PBEsol, with the gap widened to HSE06's run on CdAsP (I2_12_12_1) finished: ε∞ (scissor-corrected to the HSE06 gap) = 11.3, static relative permittivity εr with the bandgap opened to match HSE06 = 16.4
PBEsol, with the gap widened to HSE06's run on B1 CaO finished: ε∞ (scissor-corrected to the HSE06 gap) = 3.4, static relative permittivity εr with the bandgap opened to match HSE06 = 15.9